Computed values

Si, Cd_Si defect, spin-1/2 center with charge -1, near-Cs symmetry by r²SCAN on HSE06 geometries (remark: sensitive to the k-mesh) → total cadmium spin population 0.11 electrons, total silicon spin population 0.89 electrons